DFT results

[r²SCAN+rVV10 with HSE06 band edges] film of Cu2SiSe3 (010) [Cc] on BaNb2O6 (010) [C2221]: valence band offset E_v(Cu2SiSe3) − E_v(BaNb2O6) = 3.61 eV, conduction band offset E_c(Cu2SiSe3) − E_c(BaNb2O6) = 0.686 eV
[r²SCAN+rVV10] BaSnF6 (11-20) [R-3] with a MoTe2 (001) [P21/m] overlayer: shortest interatomic distance across the interface = 3.04 Å, potential step due to the interface dipole = -0.143 eV
[HSE06 + SOC] InxGa1−xAs (x = 0.5625)/Al0.6875Ga0.3125As0.375Sb0.625 heterojunction on a (001) InP substrate: conduction band offset E_c(Al0.6875Ga0.3125As0.375Sb0.625) − E_c(In0.5625Ga0.4375As) = 1.04 eV, valence band offset E_v(In0.5625Ga0.4375As) − E_v(Al0.6875Ga0.3125As0.375Sb0.625) = -0.247 eV, computed band gap E_g of In0.5625Ga0.4375As = 0.601 eV, computed band gap E_g of Al0.6875Ga0.3125As0.375Sb0.625 = 1.39 eV
[r²SCAN+rVV10 with HSE06 band edges] film of NaCl (100) [Fm-3m] on InSb (110) [F-43m]: valence band offset E_v(NaCl) − E_v(InSb) = -3.00 eV, conduction band offset E_c(NaCl) − E_c(InSb) = 3.46 eV
[r²SCAN+rVV10] ScAlO3 (100) [Pnma] with a GaAs (110) [F-43m] overlayer: interfacial work of separation = 0.585 J/m^2, shortest interatomic distance across the interface = 1.96 Å, potential step due to the interface dipole = 0.750 eV
[a dielectric-dependent hybrid + SOC] NaSbO3/SrTiO3 heterojunction on a (001) CaTiO3 substrate (remark: this method failed a lab check: barrier for electrons): conduction band offset E_c(SrTiO3) − E_c(NaSbO3) = 0.921 eV
[r²SCAN+rVV10] GdN in Fm-3m, (100) surface: ionization potential (IP) = 2.98 eV
[G0W0 with spin-orbit coupling] Be2HfF8 in P-4n2: computed band gap = 12.16 eV
[r²SCAN+rVV10 with HSE06 band edges] film of MgI2 (0001) [P-3m1] on HfSe3 (001) [P21/m]: valence band offset E_v(MgI2) − E_v(HfSe3) = -1.16 eV, conduction band offset E_c(MgI2) − E_c(HfSe3) = 2.16 eV
[r²SCAN+rVV10 with HSE06 band edges] Hf (0001) on polar orthorhombic hafnia-structured HfO2 (210): Schottky barrier to the conduction band = 1.62 eV [experimental value: Hf on HfO2: Schottky barrier for electrons 2.15 eV (passive or anodic film on its parent metal, in electrolyte, internal photoemission)]
[r2SCAN] D022 zirconium trialuminide: V/N = 17.5 Å³/atom
[r²SCAN+rVV10] Fm-3m Pd(111) on Pm-3n V3Sb(110), fit 2: interfacial work of separation = 5.46 J/m^2, shortest interatomic distance across the interface = 2.45 Å, contact potential V_c = 1.43 eV
[r²SCAN with HSE06 band edges] InAs (001) covered by Ti2AlC (remark: this method failed a lab check: a barrier's change between two contacts on one III–V crystal; this method failed a lab check: a barrier's change between two nitrides or other such compounds on Si or Ge): Schottky barrier to the conduction band = -0.626 eV, Schottky barrier to the valence band = 0.875 eV
[r²SCAN+rVV10 with HSE06 band edges] film of Cu2O (110) [Pn-3m] on BaSnO3 (110) [Pm-3m]: valence band offset E_v(Cu2O) − E_v(BaSnO3) = 2.19 eV, conduction band offset E_c(Cu2O) − E_c(BaSnO3) = 1.55 eV
[r²SCAN+rVV10] KH (100) [Fm-3m] with a NbSe2 (0001) [P63/mmc] overlayer (remark: this method failed a lab check: work of separation): interfacial work of separation = 0.347 J/m^2
[r²SCAN+rVV10 with HSE06 band edges] I-42d ZnGeP2(100) on P-1 HfZrO4(001) [baddeleyite (001)]: valence band offset E_v(ZnGeP2) − E_v(HfZrO4) = 3.74 eV, conduction band offset E_c(ZnGeP2) − E_c(HfZrO4) = 0.240 eV
[r²SCAN+rVV10 with HSE06 band edges] film of ZrO2 (001) [P42/nmc] on LuNbO4 (010) [C2/c]: valence band offset E_v(ZrO2) − E_v(LuNbO4) = -0.0366 eV, conduction band offset E_c(ZrO2) − E_c(LuNbO4) = 0.453 eV
[r²SCAN+rVV10 with HSE06 band edges] film of BeTe (110) [F-43m] on LuNiSb (110) [F-43m]: valence band offset E_v(BeTe) − E_v(LuNiSb) = -0.756 eV, conduction band offset E_c(BeTe) − E_c(LuNiSb) = 1.28 eV
[r2SCAN] Ir3In on a-Al2O3 (remark: a learned potential made the glass; this method failed a lab check: effective work function on HfO₂): eWF = 4.42 eV
[r²SCAN+rVV10] P4/mbm Ta3B2(100) on Imma Zn2SnO4(001) [spinel (100)]: shortest interatomic distance across the interface = 2.01 Å, potential step due to the interface dipole = 0.422 eV
[r²SCAN+rVV10] Fm-3m Co(111) on F-43m ZnS(111)A, fit 2 (remark: this method failed a lab check: work of separation): interfacial work of separation = 1.74 J/m^2
[HSE06 + SOC] GaAs1−xSbx (x = 0.5625)/AlAs1−xSbx (x = 0.5) heterojunction on a (001) InP substrate: conduction band offset E_c(AlAs0.5Sb0.5) − E_c(GaAs0.4375Sb0.5625) = 0.347 eV, valence band offset E_v(GaAs0.4375Sb0.5625) − E_v(AlAs0.5Sb0.5) = 0.527 eV, computed band gap E_g of GaAs0.4375Sb0.5625 = 0.693 eV, computed band gap E_g of AlAs0.5Sb0.5 = 1.57 eV
[r²SCAN+rVV10 with HSE06 band edges] film of NaCl (100) [Fm-3m] on HfSe3 (001) [P21/m]: valence band offset E_v(NaCl) − E_v(HfSe3) = -1.88 eV, conduction band offset E_c(NaCl) − E_c(HfSe3) = 3.98 eV
[r²SCAN+rVV10 with HSE06 band edges] film of Al (100) [Fm-3m] on HfO2 (110) [Fm-3m], fit 4 (remark: this method failed a lab check: a barrier's change between two metals on one substrate): Schottky barrier to the conduction band = 1.12 eV, Schottky barrier to the valence band = 4.31 eV [experimental value: Al on HfO2: Schottky barrier for electrons 2.5 eV (film, internal photoemission)]
[r²SCAN+rVV10 with HSE06 band edges] film of Au (100) [Fm-3m] on CdTe (100) [F-43m] (remark: this method failed a lab check: a barrier's change between two metals on one substrate): Schottky barrier to the conduction band = 0.683 eV, Schottky barrier to the valence band = 0.608 eV [experimental value: Au on CdTe: Schottky barrier for electrons 0.86 eV (300 K, n-type, highest reported value), Schottky barrier for holes 0.6 eV (single crystal, (100) face, as-deposited electroless contact, HNO3-HBr-tartaric acid etch and washing, photoemission current spectra)]
[r²SCAN+rVV10] Fm-3m SrF2(111) on I-42m Zr3GeO8(001): interfacial work of separation = 1.14 J/m^2, shortest interatomic distance across the interface = 2.26 Å, potential step due to the interface dipole = -1.79 eV
[r2SCAN] SrLiNaSiO4 in I-4: bulk modulus K = 91 GPa
[r²SCAN+rVV10 with HSE06 band edges] film of MgO (100) [Fm-3m] on MgSe (100) [Fm-3m], fit 2: valence band offset E_v(MgO) − E_v(MgSe) = -1.53 eV, conduction band offset E_c(MgO) − E_c(MgSe) = 2.63 eV
[r2SCAN] Fe4Ti3HfSb4 in I-42m: density = 7.81 g cm⁻³, energy relative to competing phases = 40 meV atom⁻¹, cohesive energy per atom = 4.45 eV/atom, electronic DOS g(E_F) = 0.39 per eV per atom
[r²SCAN+rVV10] CdF2 (111) [Fm-3m] with a HoRh (110) [Pm-3m] overlayer (remark: this method failed a lab check: work of separation): interfacial work of separation = 2.00 J/m^2
[r²SCAN+rVV10 with HSE06 band edges] film of RuO2 (100) [P42/mnm] on MgTa2O6 (100) [P42/mnm] (remark: this method failed a lab check: a barrier's change between two metals on one substrate): Schottky barrier to the conduction band = 1.97 eV, Schottky barrier to the valence band = 2.47 eV
[r2SCAN] BeZr3B5 in Cmcm: total magnetic moment per atom = 0.00 Bohr magnetons per atom